DFT results

crystal  case  functional  remark  bond distance R(O–H) [angstrom]  bond distance R(O–Si) [angstrom]  bond length between surface O and adsorbate Hf [angstrom]  H···Cl distance as donor D in D–H···Cl [angstrom]
SiO2(101) (α-cristobalite, single SiOH: 4.9 nm⁻²)  surface O atom (bonded to H and Si, and to Hf of the adsorbate; donating an H bond to Cl; 0.2 Å above the adsorbate-free surface's top heavy atom) beside the adsorbed product of the step Ta-O-H* + HfCl4 → Ta-O-HfCl3* + HCl (earlier: TaCl5 binds at O-H and loses Cl as HCl, then H2O replaces the grafted group's Cl with OH, releasing HCl (four times)), adsorbed at a surface density of 0.61 × 10¹⁴ per cm²  r2SCAN+rVV10  the product may have lower forms  0.97  1.66  2.61  2.37